Computed values

Compound & Symmetry & Theory & Theoretical minimum direct band gap [eV] \\
\hline
NaK2P & F-43m & MS2 & 1.432 \\